First-principles data

PBEsol ΔSCF on r2SCAN+rVV10 geometries gives a V atom (in Cl2HOV; bonded to O and 2 Cl, and to 2 O of the surface) of the adsorbed product of the step O-VCl3* + H2O + H2O → O-VCl2(OH)* + HCl + H2O (earlier: VCl4 binds at O-H and loses Cl as HCl) on α-cristobalite SiO2(101) with 4.9 single silanols per nm² (coverage 0.61 per nm²) (remark: its lab check passed, but had no case like this; its calibration, in a metal, may not carry over; the product may have lower forms; less sure, as electrons probably drifted into a level that the hole pulls down; about the mean of a spin-split line; less sure for a transition metal in a compound) a binding energy E_b of the vanadium 2p3/2 level with respect to the vacuum level of the surface without adsorbates (calibrated to one measured line) of 522.25 eV.